Compound	System	Functional	Remark	Saddle-point energy with respect to the gaseous reactant [eV]
decomposition of surface-bound N2H4 to surface-bound NH2NH and H on Mo(321) with 12.6 coadsorbed NH per nm²	A = 1.11 nm²	rev-vdW-DF2	this method missed its lab check on clean surfaces' barriers; any barrier to entering the layer is left out	-0.47
reaction Ru(PhEt)(chd)* → Ru(chd)* + PhEt* on Ru(10-15) precovered with 5.9 NH per nm²	1.69 nm² cell, PhEt: ethylbenzene, chd: 1,3-cyclohexadiene	rev-vdW-DF2	this method missed its lab check on clean surfaces' barriers; the layer rearranges into a higher form than its reference, and a lower one may exist; the search may have missed a lower arrangement of the layer	-2.49